Simulation summary

At the SOGGA level, In4GaAs3Sb2 (R3m) (+1% biaxial strain in the (11-20) plane) shows a lowest optical phonon at the zone centre (negative if imaginary) of 26.25 cm⁻¹. At the MACE-MPA-0 (machine-learned potential) level, MgGa2Zn2 (I4/mmm) shows a lowest optical phonon at the zone centre (negative if imaginary) of 69.58 cm⁻¹. According to PBEsol, Cu3In3SiSe8 (P-4) has a lowest optical phonon at the zone centre (negative if imaginary) of 49.54 cm⁻¹. According to r2SCAN, Fr2AgGaF6 (Fm-3m) has a lowest optical phonon at the zone centre (negative if imaginary) of 61.97 cm⁻¹. According to PBEsol, Ru2AuAl3 (Cmmm) has a lowest optical phonon at the zone centre (negative if imaginary) of 104.4 cm⁻¹, an electron-phonon coupling constant λ of 0.100 and an electrons' mean free path at 300 K of 43.68 nm. According to PBEsol, Ca2WS5 (C2) has a lowest optical phonon at the zone centre (negative if imaginary) of 58.15 cm⁻¹. At the PBEsol level, InSnP (F-43m) (remark: doubtful) shows a lowest optical phonon at the zone centre (negative if imaginary) of -30.90 cm⁻¹. At the HSE06 level, SrAlB2O6 (R-3) shows a lowest optical phonon at the zone centre (negative if imaginary) of 80.16 cm⁻¹. At the Hartree-Fock level, chalcopyrite MgGeAs2 shows a lowest optical phonon at the zone centre (negative if imaginary) of 105.2 cm⁻¹. According to PBEsol, In2Ga3Sb5 (I-4m2) has a lowest optical phonon at the zone centre (negative if imaginary) of 35.03 cm⁻¹, a mean lattice thermal conductivity at 300 K of 10.05 W/(m K), a lattice thermal conductivity across the c axis at 300 K of 11.33 W/(m K) and a mean lattice thermal conductivity at 300 K with a single isotope of each element of 10.14 W/(m K). At the HSE06+D3 level, AsCl2Br (P1) (at 4 GPa) shows a lowest optical phonon at the zone centre (negative if imaginary) of 67.90 cm⁻¹. According to MACE-MPA-0 (machine-learned potential), Ta3Pt (Pm-3n) has a lowest optical phonon at the zone centre (negative if imaginary) of 76.22 cm⁻¹. At the HSE12 level, TiNbRu2 (P4/mmm) shows a lowest optical phonon at the zone centre (negative if imaginary) of 139.8 cm⁻¹. At the r2SCAN level, LaNi4In (F-43m) shows a lowest optical phonon at the zone centre (negative if imaginary) of 97.54 cm⁻¹. At the PBEsol level, HfTaSi (Fmmm) shows a lowest optical phonon at the zone centre (negative if imaginary) of 110.4 cm⁻¹, an electron-phonon coupling constant λ of 0.385 and an electrons' mean free path at 300 K of 5.352 nm. According to r2SCAN, Al2W5 (R-3m) has a lowest optical phonon at the zone centre (negative if imaginary) of 104.2 cm⁻¹. According to PET-OMat-S (machine-learned potential), Au2CoSnS4 (I-42m) has a lowest optical phonon at the zone centre (negative if imaginary) of -25.69 cm⁻¹. According to PET-MAD-S 1.6 (machine-learned potential), CuAgCdSnS4 (I-4) has a lowest optical phonon at the zone centre (negative if imaginary) of 43.50 cm⁻¹. At the r2SCAN level, InNiCu2Sn8 (I4/mmm) shows a lowest optical phonon at the zone centre (negative if imaginary) of 46.95 cm⁻¹. At the GFN1-xTB (tight binding) level, AlGa3P4 (P3m1) (+1.8% shear strain between [0001] and [1-100]) shows a lowest optical phonon at the zone centre (negative if imaginary) of 58.90 cm⁻¹. At the PBEsol level, CuSc2O (R3m) shows a lowest optical phonon at the zone centre (negative if imaginary) of 138.5 cm⁻¹. According to PBEsol, TaW2N3 (P4/mmm) has a lowest optical phonon at the zone centre (negative if imaginary) of 126.9 cm⁻¹. According to HSE06+D3, α-As2Te3 has a lowest optical phonon at the zone centre (negative if imaginary) of 37.70 cm⁻¹. According to r2SCAN, CsScSSe (R3m) has a lowest optical phonon at the zone centre (negative if imaginary) of 64.60 cm⁻¹, a mean lattice thermal conductivity at 300 K of 3.183 W/(m K), a lattice thermal conductivity across the c axis at 300 K of 3.576 W/(m K), a lattice thermal conductivity along the c axis at 300 K of 2.397 W/(m K) and a mean lattice thermal conductivity at 300 K with a single isotope of each element of 3.209 W/(m K).